Computed values

ureyite (NaCrSi2O6) by r2SCAN+U => C33 305 GPa, C44 75.1 GPa, C66 103 GPa